Relaxed structures from a DFT study of interstitial H near the interface of ZrO2/SiO2 on Si(001)

They can include metastable forms and reference structures, such as a clean host or a free molecule. Learned potentials proposed many of the starting structures, and made any amorphous part.

A periodic cell (H5O130Si122Zr33, charge -1), relaxed in r2SCAN:
290
Lattice="10.8885 0 0 0 10.8885 0 1.0815 -0.3679 38.1182" pbc="T T T"
O 2.873 2.736 0.186
O 8.332 8.121 0.241
Si 4.052 3.863 0.308
Si 9.475 9.277 0.291
Si 1.608 1.739 0.443
Si 2.016 7.049 0.398
Si 4.118 9.39 0.442
Si 7.213 6.978 0.522
Si 7.528 1.804 0.588
Si 9.201 3.585 0.63
Si 2.843 0.057 1.638
Si 0.259 8.154 1.567
Si 8.5 0.029 1.741
Si 5.693 2.788 1.676
Si 3.046 5.469 1.745
Si 8.323 5.39 1.822
Si 5.648 8.202 1.772
Si 0.118 2.77 1.883
Si 4.29 1.383 2.999
Si 9.801 6.8 3.021
Si 1.547 9.535 3.024
Si 1.579 4.163 3.096
Si 7.051 9.58 3.073
Si 9.8 1.3 3.222
Si 6.944 4.108 3.186
Si 4.357 6.809 3.155
Si 5.646 0.033 4.411
Si 2.946 2.743 4.401
Si 2.928 8.194 4.414
Si 8.421 8.172 4.394
Si 8.366 2.711 4.47
Si 0.231 5.495 4.466
Si 0.274 10.841 4.52
Si 5.662 5.472 4.56
Si 1.624 1.377 5.815
Si 6.998 1.366 5.811
Si 4.268 4.085 5.829
Si 9.752 4.096 5.803
Si 1.585 6.849 5.811
Si 7.075 6.841 5.831
Si 4.303 9.547 5.792
Si 9.752 9.502 5.822
Si 8.379 -0.001 7.144
Si 2.968 0.022 7.188
Si 0.232 2.732 7.161
Si 5.653 2.734 7.167
Si 2.926 5.475 7.164
Si 8.41 5.454 7.191
Si 0.221 8.162 7.192
Si 5.679 8.194 7.167
Si 9.734 1.364 8.506
Si 1.579 4.118 8.524
Si 7.016 4.087 8.527
Si 4.313 6.811 8.523
Si 1.587 9.531 8.527
Si 7.046 9.547 8.538
Si 4.332 1.383 8.553
Si 9.761 6.809 8.568
Si 5.711 0.028 9.9
Si 11.074 -0.02 9.86
Si 8.363 2.71 9.882
Si 2.975 2.788 9.87
Si 5.667 5.448 9.896
Si 11.113 5.444 9.918
Si 2.968 8.183 9.886
Si 8.383 8.173 9.914
Si 1.581 1.381 11.102
Si 9.695 4.087 11.232
Si 1.604 6.822 11.248
Si 4.371 9.538 11.229
Si 7.042 1.364 11.321
Si 4.339 4.107 11.311
Si 7.007 6.811 11.267
Si 9.724 9.535 11.298
Si 2.986 0.089 12.435
Si 11.078 2.657 12.458
Si 2.985 5.52 12.639
Si 8.35 5.45 12.63
Si 11.129 8.173 12.612
Si 8.344 -0.04 12.724
Si 5.698 2.732 12.704
Si 5.695 8.184 12.666
Si 1.546 4.043 13.734
Si 1.692 9.606 13.776
Si 9.805 1.32 13.947
Si 4.295 1.313 13.971
Si 9.752 6.816 13.968
Si 7.027 4.11 14.103
Si 4.272 6.922 14.088
Si 7.016 9.486 14.188
Si 2.635 2.524 15.099
Si 10.96 5.181 15.106
Si 0.573 0.182 15.188
Si 8.759 2.94 15.243
Si 3.297 8.778 15.263
Si 5.113 10.404 15.284
Si 5.859 5.775 15.373
Si 8.261 7.857 15.492
O 1.577 1.394 15.627
O 9.873 4.072 15.697
O 7.087 6.767 15.784
H 0.876 5.806 16.176
O 3.05 3.35 16.43
O 8.269 2.128 16.574
O 11.205 10.248 16.581
H 5.394 -0.047 16.68
O 2.495 8.663 16.712
O 5.106 5.473 16.781
O 8.934 8.132 16.963
Si 1.293 9.375 17.569
O 6.469 3.528 17.701
Si 7.864 2.753 18.025
Si 2.588 3.4 17.988
O 10.055 5.948 17.974
O 1.071 4.014 18.101
Si 5.341 4.617 18.133
Si 9.797 7.529 18.217
O 11.238 8.262 18.251
O 9.206 3.554 18.497
O 2.642 1.913 18.584
O 3.851 4.194 18.654
Si 10.502 4.541 18.669
O 1.959 10.289 18.713
O 7.43 1.664 19.101
O 6.062 5.389 19.339
H 5.304 8.032 19.454
Si 2.042 0.783 19.56
O 9.014 7.753 19.632
O 11.429 1.286 19.934
O 6.612 10.269 20.107
O 10.718 4.792 20.237
Si 7.51 0.684 20.382
O 9.098 0.341 20.526
O 2.906 0.605 20.899
Si 6.382 5.12 20.897
Si 10.39 1.068 21.134
Zr 5.87 8.71 21.073
O 7.837 4.508 21.211
Si 9.162 8.024 21.237
O 5.271 4.097 21.52
O 6.297 6.592 21.575
O 10.336 8.989 21.611
O 7.082 1.365 21.772
O 3.317 5.805 21.755
Zr 9.747 4.509 21.895
O 10.066 2.456 21.967
O 7.766 8.546 21.955
O 9.329 6.628 22.109
O 4.16 8.312 22.121
O 2.833 3.178 22.232
O 1.562 7.712 22.223
Si 3.895 4.381 22.287
O 11.036 0.303 22.41
Si 3.024 7.205 22.5
O 5.054 10.604 22.697
Zr 3.22 1.013 22.824
O 11.324 4.861 23.226
Zr 11.544 9.239 23.193
Zr 7.554 6.681 23.364
O 2.509 10.001 23.44
Zr 6.495 0.925 23.617
O 4.867 2.12 23.769
O 1.622 1.814 23.865
O 3.844 4.627 23.939
O 6.471 5.042 23.941
O 8.867 4.901 24.005
Zr 10.439 1.556 24.056
O 8.425 2.045 24.128
Zr 1.86 3.824 24.242
O 3.315 7.197 24.164
O 5.886 7.624 24.185
Zr 4.46 9.243 24.18
Zr 10.423 6.036 24.837
O 11.452 7.845 24.772
O 10.616 10.615 24.848
O 8.713 7.474 24.867
O 6.299 10.145 24.901
Zr 7.539 3.65 25.137
Zr 5.03 5.961 25.105
O 3.766 0.36 25.222
O 10.975 3.127 25.355
O 1.37 5.49 25.598
O 6.581 1.683 25.673
Zr 4.537 2.259 25.888
O 2.702 3.065 26.032
O 5.611 4.052 26.081
Zr 2.139 7.331 26.122
O 3.718 8.78 26.117
O 6.698 6.295 26.484
O 8.59 9.778 26.641
O 3.76 6.043 26.665
O 9.753 6.008 26.721
Zr 6.792 -0.204 26.822
Zr 8.287 7.604 26.875
Zr 10.514 10.423 26.908
O 1.471 0.804 27.008
O 1.285 9.14 27.011
Zr 3.045 10.477 27.014
O 8 3.752 27.065
O 9.928 1.476 27.153
Zr 0.929 2.757 27.244
O 4.731 0.878 27.515
O 6.447 8.862 27.695
Zr 6.494 4.911 28.032
O 9.982 7.971 28.139
O 1.867 6.869 28.207
O 7.285 1.108 28.333
O 10.39 3.938 28.353
O 2.236 3.777 28.481
Zr 8.891 2.486 28.551
O 4.899 3.637 28.587
Zr 3.345 5.486 28.644
O 8.022 6.189 28.714
Zr 9.956 5.893 28.889
O 5.202 6.393 29.023
O 2.827 9.656 29.009
O 10.617 10.355 29.043
Zr 0.846 8.536 29.13
Zr 5.608 1.843 29.367
Zr 5.772 8.343 29.543
O 0.872 1.89 29.555
O 7.289 3.45 29.581
O 5.406 10.507 29.881
O 3.708 1.501 30.062
O 11.037 6.994 30.299
Zr 2.339 2.97 30.378
O 9.232 1.861 30.478
O 2.872 5.124 30.556
O 7.39 8.236 30.56
Zr 3.569 10.352 30.696
Zr 10.881 0.499 30.773
O 9.546 4.653 30.949
O 4.427 8.478 31.103
O 0.993 9.395 31.059
O 5.845 2.489 31.448
Zr 7.917 3.245 31.582
O 1.946 0.897 31.822
O 1.053 3.697 31.883
Si 7.701 8.431 32.131
Si 10.576 4.519 32.171
O 3.519 3.397 32.265
O 7.074 4.952 32.275
Zr 11.168 7.914 32.325
O 9.167 7.89 32.416
O 9.872 0.066 32.492
O 2.413 7.232 32.468
O 7.433 9.973 32.526
Si 4.835 2.606 32.717
Zr 2.52 5.196 32.658
O 11.22 5.848 32.818
O 7.822 1.723 32.864
O 3.191 9.858 32.924
O 6.515 7.602 32.964
Si 8.402 0.249 33.133
O 4.257 1.139 33.133
Si 2.743 0.501 33.198
O 4.74 5.951 33.19
Zr 4.08 7.984 33.172
O 9.778 3.616 33.302
Si 6.386 5.953 33.3
O 5.448 3.324 34.057
O 11.206 8.735 34.153
O 1.922 0.799 34.528
O 2.413 5.213 34.637
O 7.202 5.844 34.716
O 8.262 0.068 34.762
Si 9.993 3.455 34.946
O 3.41 7.627 35.047
O 11.515 2.9 35.309
O 8.803 2.519 35.486
O 9.646 4.922 35.525
O 9.26 7.48 35.465
O 3.492 2.556 35.559
Si 5.12 2.808 35.577
Si 10.757 8.151 35.576
O 6.207 1.583 35.743
Si 1.962 1.969 35.653
Si 8.492 6.07 35.683
Si 2.433 6.465 35.654
Si 7.82 1.252 35.765
O 11.82 6.998 35.972
O 5.449 3.814 36.828
O 10.804 9.24 36.819
O 1.875 1.272 37.121
O 2.869 5.885 37.119
O 7.861 6.01 37.185
O 8.164 0.782 37.269
H 10.781 3.648 37.429
H 5.85 9.592 37.351
O 4.119 7.884 38.09

A periodic cell (H5O130Si122Zr33, charge -1), relaxed in r2SCAN:
290
Lattice="10.8885 0 0 0 10.8885 0 1.0815 -0.3679 38.1182" pbc="T T T"
O 2.876 2.744 0.177
O 8.334 8.129 0.233
Si 4.056 3.87 0.3
Si 9.479 9.283 0.285
Si 1.613 1.745 0.439
Si 2.02 7.052 0.395
Si 4.121 9.393 0.43
Si 7.218 6.983 0.519
Si 7.533 1.811 0.584
Si 9.207 3.592 0.622
Si 2.85 0.062 1.628
Si 0.263 8.161 1.559
Si 8.507 0.036 1.735
Si 5.698 2.797 1.667
Si 3.053 5.475 1.74
Si 8.332 5.397 1.814
Si 5.652 8.21 1.763
Si 0.124 2.779 1.875
Si 4.295 1.392 2.989
Si 9.806 6.809 3.014
Si 1.552 9.544 3.014
Si 1.585 4.173 3.089
Si 4.363 6.818 3.148
Si 7.054 9.589 3.064
Si 9.806 1.31 3.214
Si 6.949 4.118 3.175
Si 5.651 0.044 4.4
Si 2.953 2.752 4.392
Si 2.933 8.205 4.403
Si 8.425 8.182 4.385
Si 0.281 -0.037 4.509
Si 8.371 2.723 4.457
Si 0.237 5.507 4.457
Si 5.669 5.482 4.551
Si 1.63 1.387 5.805
Si 7.003 1.381 5.797
Si 4.275 4.096 5.818
Si 9.756 4.109 5.79
Si 1.59 6.863 5.8
Si 7.08 6.852 5.821
Si 9.757 9.515 5.811
Si 4.306 9.559 5.779
Si 8.385 0.017 7.128
Si 0.236 2.745 7.145
Si 2.934 5.489 7.148
Si 2.973 0.033 7.178
Si 5.661 2.746 7.157
Si 8.416 5.467 7.18
Si 0.227 8.177 7.181
Si 5.683 8.207 7.152
Si 4.338 1.394 8.541
Si 9.739 1.381 8.492
Si 1.586 4.132 8.502
Si 7.023 4.101 8.517
Si 4.315 6.826 8.51
Si 1.591 9.546 8.52
Si 7.049 9.567 8.514
Si 9.767 6.826 8.555
Si 11.078 0.002 9.848
Si 2.98 2.804 9.848
Si 5.714 0.034 9.887
Si 8.371 2.725 9.873
Si 5.671 5.465 9.879
Si 11.126 5.461 9.897
Si 2.971 8.195 9.88
Si 8.387 8.201 9.888
Si 1.592 1.402 11.087
Si 9.716 4.106 11.21
Si 1.607 6.833 11.242
Si 7.008 6.846 11.235
Si 4.376 9.546 11.226
Si 7.044 1.372 11.301
Si 4.338 4.123 11.289
Si 9.722 9.559 11.281
Si 2.993 0.107 12.421
Si 11.099 2.681 12.448
Si 2.994 5.53 12.634
Si 8.371 5.501 12.572
Si 11.125 8.195 12.59
Si 8.342 -0.023 12.715
Si 5.693 2.742 12.671
Si 5.695 8.188 12.671
Si 1.563 4.061 13.746
Si 1.689 9.622 13.752
Si 9.806 1.351 13.92
Si 4.296 1.33 13.963
Si 7.042 4.157 13.997
Si 9.743 6.856 13.953
Si 4.274 6.917 14.104
Si 7.009 9.501 14.186
Si 2.636 2.521 15.114
Si 8.756 3.022 15.149
Si 10.97 5.234 15.078
Si 0.556 0.19 15.161
Si 3.278 8.783 15.252
Si 5.1 10.415 15.277
Si 5.882 5.736 15.353
Si 8.239 7.869 15.499
O 1.571 1.387 15.612
O 9.872 4.129 15.645
O 7.066 6.773 15.788
H 0.864 5.87 16.159
O 8.163 2.253 16.439
O 3.063 3.28 16.476
O 11.174 10.24 16.541
H 5.38 -0.038 16.674
O 5.208 5.264 16.749
O 2.459 8.652 16.693
O 8.89 8.147 16.978
Si 1.257 9.381 17.544
Si 7.943 2.66 17.997
Si 2.563 3.4 18.019
O 6.484 3.388 18.035
O 10.033 5.979 17.984
O 1.082 4.099 18.056
Si 5.36 4.535 18.187
Si 9.756 7.554 18.236
O 11.195 8.293 18.256
O 9.247 3.555 18.413
Si 10.502 4.562 18.638
O 2.477 1.955 18.693
O 3.846 4.166 18.678
O 1.953 10.299 18.665
O 7.897 1.34 18.851
O 5.975 5.516 19.317
Si 1.897 0.749 19.586
O 8.97 7.75 19.659
O 11.239 1.095 19.933
H 5.859 1.36 19.923
O 6.571 10.006 20.055
Si 7.19 0.708 20.238
O 10.717 4.763 20.218
O 8.839 0.181 20.684
O 2.765 0.558 20.929
Si 6.391 5.186 20.851
Si 10.162 0.921 21.127
O 7.839 4.542 21.13
Si 9.198 8.016 21.256
Zr 5.981 8.829 21.421
O 5.305 4.156 21.507
O 6.363 6.656 21.548
O 10.437 8.924 21.536
O 7.076 1.26 21.841
O 3.27 5.749 21.761
O 9.977 2.389 21.93
Zr 9.737 4.441 21.854
O 4.105 8.238 22.017
O 9.34 6.599 22.111
O 7.881 8.577 22.126
O 2.881 3.134 22.22
Si 3.92 4.356 22.276
O 1.518 7.624 22.293
O 10.9 0.237 22.432
Si 3.002 7.16 22.493
O 5.238 10.373 22.68
Zr 3.19 0.997 22.805
O 11.309 4.787 23.203
Zr 11.539 9.214 23.191
Zr 7.594 6.626 23.376
O 2.527 9.953 23.394
Zr 6.578 0.865 23.637
O 4.875 1.994 23.738
O 1.611 1.773 23.794
O 3.867 4.583 23.933
O 6.471 5.011 23.946
Zr 10.422 1.522 24.025
O 8.867 4.864 24
O 5.88 7.615 24.111
O 8.431 2.013 24.165
Zr 1.865 3.792 24.217
O 3.329 7.177 24.166
Zr 4.409 9.195 24.236
Zr 10.434 6.004 24.815
O 11.444 7.827 24.795
O 8.719 7.442 24.868
O 10.649 10.601 24.871
O 6.23 10.107 24.997
Zr 5.033 5.939 25.097
O 3.72 0.29 25.209
Zr 7.534 3.623 25.156
O 11.003 3.08 25.34
O 1.384 5.455 25.559
O 6.592 1.67 25.694
Zr 4.546 2.205 25.841
O 2.71 3.013 25.996
O 5.6 4.018 26.085
Zr 2.126 7.295 26.136
O 3.715 8.728 26.163
O 6.695 6.278 26.466
O 8.596 9.76 26.637
O 3.756 6.006 26.658
O 9.78 5.987 26.707
Zr 6.793 -0.233 26.864
Zr 8.299 7.585 26.876
Zr 10.517 10.406 26.916
O 1.48 0.781 27.039
O 1.289 9.119 27.027
Zr 3.044 10.452 27.037
O 8.007 3.746 27.075
O 9.935 1.46 27.172
Zr 0.935 2.732 27.229
O 4.726 0.864 27.5
O 6.482 8.821 27.719
Zr 6.497 4.901 28.033
O 9.986 7.953 28.134
O 1.846 6.824 28.203
O 10.406 3.923 28.348
O 7.285 1.109 28.355
O 2.255 3.737 28.465
Zr 8.902 2.477 28.565
O 4.903 3.644 28.617
Zr 3.351 5.454 28.642
O 8.034 6.176 28.696
Zr 9.972 5.876 28.879
O 5.202 6.378 29.02
O 2.827 9.623 29.026
Zr 0.848 8.519 29.139
O 10.616 10.331 29.056
Zr 5.608 1.846 29.369
O 0.865 1.875 29.57
O 7.298 3.45 29.586
Zr 5.783 8.317 29.558
O 5.408 10.481 29.864
O 3.712 1.481 30.06
O 11.034 6.979 30.301
Zr 2.337 2.949 30.377
O 9.232 1.846 30.489
O 2.852 5.107 30.548
O 7.398 8.204 30.576
Zr 3.581 10.333 30.703
Zr 10.883 0.479 30.783
O 9.555 4.636 30.942
O 4.438 8.463 31.116
O 0.993 9.377 31.069
O 5.851 2.473 31.445
Zr 7.922 3.233 31.587
O 1.953 0.878 31.823
O 1.058 3.673 31.892
Si 7.706 8.413 32.145
Si 10.582 4.501 32.168
O 3.527 3.386 32.256
O 7.078 4.943 32.275
Zr 11.171 7.896 32.331
O 9.171 7.874 32.435
O 9.872 0.055 32.502
O 2.419 7.216 32.47
O 7.436 9.958 32.528
Si 4.84 2.593 32.714
Zr 2.524 5.179 32.659
O 11.225 5.829 32.815
O 7.819 1.71 32.868
O 3.199 9.844 32.93
O 6.516 7.59 32.978
Si 8.4 0.237 33.138
O 4.262 1.127 33.131
Si 2.749 0.486 33.201
O 4.743 5.935 33.193
Zr 4.084 7.969 33.181
O 9.774 3.605 33.297
Si 6.388 5.938 33.306
O 5.452 3.314 34.051
O 11.216 8.723 34.154
O 1.927 0.788 34.529
O 2.411 5.203 34.638
O 7.206 5.827 34.719
O 8.257 0.057 34.767
Si 9.993 3.445 34.943
O 3.409 7.614 35.051
O 11.515 2.89 35.301
O 8.802 2.51 35.482
O 9.65 4.914 35.52
O 9.263 7.472 35.462
Si 1.964 1.963 35.649
O 3.493 2.552 35.551
Si 5.121 2.804 35.574
Si 10.76 8.143 35.576
O 6.206 1.578 35.745
Si 8.497 6.061 35.682
Si 2.431 6.452 35.657
Si 7.818 1.245 35.766
O 11.819 6.987 35.976
O 5.45 3.817 36.817
O 10.809 9.24 36.811
O 1.878 1.271 37.118
O 2.87 5.878 37.122
O 7.868 6.006 37.185
O 8.164 0.78 37.27
H 5.851 9.593 37.337
H 10.787 3.655 37.421
O 4.121 7.886 38.08

A periodic cell (H5O130Si122Zr33, charge -1), relaxed in r2SCAN:
290
Lattice="10.8885 0 0 0 10.8885 0 1.0815 -0.3679 38.1182" pbc="T T T"
O 2.856 2.717 0.195
Si 4.035 3.844 0.317
O 8.314 8.103 0.254
Si 9.461 9.256 0.302
Si 1.591 1.72 0.447
Si 1.998 7.024 0.396
Si 4.099 9.368 0.446
Si 7.199 6.956 0.532
Si 7.512 1.785 0.589
Si 9.184 3.566 0.635
Si 2.824 0.035 1.641
Si 0.242 8.128 1.572
Si 8.481 0.009 1.747
Si 5.676 2.766 1.68
Si 3.025 5.448 1.751
Si 8.307 5.367 1.832
Si 5.628 8.18 1.776
Si 0.099 2.748 1.887
Si 4.271 1.362 3.003
Si 9.784 6.778 3.03
Si 1.528 9.513 3.028
Si 1.558 4.143 3.102
Si 7.03 9.56 3.077
Si 9.779 1.281 3.228
Si 6.924 4.085 3.192
Si 4.336 6.789 3.16
Si 5.624 0.011 4.416
Si 2.925 2.721 4.405
Si 2.908 8.174 4.42
Si 8.4 8.151 4.399
Si 8.345 2.69 4.477
Si 0.211 5.473 4.474
Si 0.253 10.819 4.523
Si 5.64 5.45 4.564
Si 6.975 1.345 5.818
Si 1.602 1.355 5.819
Si 4.245 4.064 5.833
Si 9.729 4.075 5.811
Si 1.563 6.829 5.817
Si 7.053 6.82 5.835
Si 4.28 9.526 5.797
Si 9.73 9.481 5.827
Si 8.357 -0.022 7.149
Si 2.945 0.001 7.193
Si 0.209 2.709 7.167
Si 5.628 2.713 7.173
Si 8.385 5.433 7.197
Si 2.904 5.454 7.169
Si 11.087 8.142 7.197
Si 5.656 8.173 7.172
Si 9.709 1.343 8.513
Si 1.555 4.098 8.528
Si 6.99 4.065 8.533
Si 4.289 6.79 8.529
Si 1.562 9.511 8.534
Si 7.023 9.526 8.541
Si 4.306 1.362 8.56
Si 9.736 6.79 8.573
Si 5.689 0.007 9.902
Si 11.047 -0.041 9.867
Si 8.336 2.689 9.888
Si 2.945 2.766 9.876
Si 5.641 5.426 9.903
Si 11.088 5.423 9.921
Si 2.943 8.162 9.892
Si 8.359 8.154 9.92
Si 1.548 1.364 11.113
Si 9.668 4.067 11.235
Si 4.35 9.518 11.231
Si 7.017 1.341 11.327
Si 4.31 4.084 11.316
Si 1.576 6.801 11.252
Si 6.984 6.79 11.271
Si 9.696 9.516 11.309
Si 2.966 0.073 12.431
Si 11.036 2.635 12.472
Si 8.33 5.433 12.635
Si 2.951 5.493 12.641
Si 11.101 8.15 12.619
Si 8.317 -0.058 12.738
Si 5.672 2.709 12.707
Si 5.672 8.162 12.669
Si 1.507 4.02 13.74
Si 1.667 9.594 13.765
Si 4.267 1.293 13.976
Si 9.763 1.308 13.979
Si 9.729 6.794 13.985
Si 7.006 4.086 14.099
Si 4.245 6.894 14.08
Si 6.992 9.462 14.198
Si 2.607 2.508 15.102
Si 10.928 5.154 15.127
Si 0.551 0.166 15.182
Si 3.268 8.748 15.243
Si 8.712 2.927 15.289
Si 5.081 10.378 15.282
Si 5.836 5.745 15.358
Si 8.235 7.831 15.511
O 1.556 1.373 15.644
O 9.839 4.051 15.728
O 7.051 6.747 15.784
H 0.849 5.779 16.194
O 3.032 3.375 16.405
O 11.163 10.194 16.547
O 8.184 2.158 16.63
H 5.353 -0.08 16.683
O 2.462 8.609 16.689
O 5.096 5.415 16.764
O 8.89 8.084 16.995
Si 1.256 9.329 17.536
O 6.505 3.599 17.921
Si 2.598 3.393 17.971
O 10.014 5.895 17.994
Si 7.859 2.73 18.125
O 1.075 3.985 18.113
Si 5.322 4.673 18.18
Si 9.773 7.483 18.239
O 11.218 8.211 18.232
O 2.704 1.88 18.494
O 9.247 3.467 18.574
O 1.931 10.269 18.647
O 3.836 4.202 18.664
Si 10.513 4.506 18.7
O 7.388 1.592 19.15
O 5.936 5.625 19.328
Si 2.083 0.766 19.476
O 9.021 7.724 19.669
O 0.633 1.354 19.896
O 6.693 10.063 19.991
O 9.26 0.234 20.21
Si 7.645 0.468 20.288
O 10.756 4.814 20.253
O 2.96 0.537 20.79
Si 6.407 5.281 20.848
Si 10.409 1.044 21.008
O 7.851 4.607 21.074
Si 9.243 8.025 21.263
Zr 5.983 8.9 21.441
O 5.333 4.245 21.505
O 6.405 6.737 21.557
O 10.44 8.981 21.554
O 3.257 5.819 21.678
O 4.123 8.254 21.675
O 7.447 0.906 21.818
O 9.993 2.427 21.814
Zr 9.731 4.491 21.868
H 5.126 1.608 21.951
O 2.922 3.204 22.146
O 9.388 6.632 22.139
O 7.92 8.617 22.082
Si 3.92 4.454 22.226
O 1.563 7.728 22.221
O 10.999 0.306 22.33
Si 3.057 7.264 22.373
Zr 3.337 1.103 22.648
O 5.232 10.368 22.688
O 11.31 4.78 23.201
Zr 0.735 9.296 23.155
Zr 7.614 6.731 23.395
O 2.627 10.034 23.355
Zr 6.426 1.052 23.519
O 1.628 1.845 23.699
Zr 10.439 1.598 23.942
O 3.851 4.716 23.871
O 6.478 5.109 23.914
O 4.729 2.115 24.038
O 8.394 2.162 24.044
O 8.871 4.95 23.995
O 3.394 7.324 24.053
O 5.906 7.742 24.081
Zr 1.92 3.797 24.194
Zr 4.404 9.347 24.35
O 11.493 7.897 24.749
O 10.677 -0.186 24.822
Zr 10.461 6.069 24.779
O 8.76 7.527 24.866
O 6.271 10.286 24.914
Zr 5.036 6.035 25.046
Zr 7.541 3.7 25.136
O 11.01 3.075 25.315
O 3.756 0.245 25.369
O 1.393 5.503 25.525
O 6.624 1.761 25.705
O 2.704 3.06 26
O 5.62 4.129 26.046
Zr 4.581 2.303 26.064
Zr 2.129 7.328 26.119
O 3.741 8.7 26.232
O 6.708 6.352 26.436
O 3.746 6.02 26.611
O 8.644 9.798 26.618
O 9.809 6.042 26.678
Zr 6.849 -0.15 26.807
Zr 8.319 7.633 26.87
Zr 10.554 10.471 26.882
O 1.294 9.145 27.036
O 1.52 0.813 27.089
O 8.02 3.792 27.069
Zr 3.068 10.444 27.12
O 9.956 1.505 27.181
Zr 0.937 2.758 27.206
O 4.811 0.812 27.58
O 6.502 8.898 27.705
Zr 6.493 4.926 27.98
O 1.837 6.84 28.186
O 9.977 7.965 28.166
O 10.426 3.962 28.334
O 7.341 1.125 28.351
O 4.943 3.524 28.434
O 2.271 3.744 28.464
Zr 8.913 2.526 28.57
Zr 3.318 5.482 28.606
O 8.029 6.196 28.668
Zr 9.969 5.904 28.868
O 5.189 6.373 28.983
O 10.625 10.359 29.034
O 2.836 9.596 29.094
Zr 0.829 8.544 29.151
Zr 5.653 1.819 29.38
Zr 5.79 8.328 29.526
O 0.852 1.903 29.588
O 7.283 3.469 29.588
O 5.45 10.49 29.922
O 3.724 1.483 30.054
O 11.048 6.976 30.303
Zr 2.347 2.947 30.373
O 9.22 1.868 30.491
O 2.911 5.097 30.533
O 7.383 8.186 30.573
Zr 3.623 10.345 30.736
Zr 10.87 0.495 30.779
O 9.54 4.648 30.942
O 4.47 8.46 31.122
O 0.926 9.389 31.082
O 5.834 2.506 31.452
Zr 7.91 3.248 31.588
O 1.95 0.881 31.824
O 1.056 3.704 31.866
Si 7.69 8.417 32.14
Si 10.573 4.511 32.162
O 3.502 3.379 32.279
O 7.082 4.957 32.288
Zr 11.152 7.9 32.338
O 9.155 7.878 32.434
O 9.86 0.081 32.505
O 2.412 7.223 32.456
O 7.428 9.966 32.508
Zr 2.514 5.188 32.642
Si 4.827 2.6 32.724
O 11.211 5.835 32.822
O 7.795 1.719 32.867
O 3.195 9.845 32.929
O 6.511 7.599 32.994
Si 8.383 0.247 33.13
O 4.259 1.123 33.127
Si 2.74 0.488 33.202
O 4.739 5.937 33.192
Zr 4.082 7.965 33.173
O 9.779 3.599 33.293
Si 6.383 5.947 33.315
O 5.436 3.315 34.066
O 11.199 8.721 34.167
O 1.921 0.782 34.533
O 2.408 5.2 34.623
O 7.189 5.828 34.735
O 8.234 0.052 34.758
Si 9.986 3.437 34.938
O 3.403 7.609 35.049
O 11.507 2.884 35.309
O 8.798 2.499 35.479
O 9.637 4.902 35.522
O 9.253 7.46 35.478
O 3.482 2.541 35.566
Si 5.109 2.798 35.585
Si 2.427 6.444 35.649
Si 10.751 8.131 35.585
Si 1.953 1.954 35.656
Si 8.485 6.049 35.692
Si 7.808 1.238 35.763
O 6.196 1.575 35.753
O 11.814 6.975 35.976
O 5.433 3.802 36.839
O 10.796 9.217 36.831
O 1.861 1.256 37.124
O 2.86 5.86 37.115
O 7.859 5.981 37.196
O 8.155 0.767 37.267
H 10.762 3.632 37.434
H 5.832 9.571 37.356
O 4.099 7.863 38.094
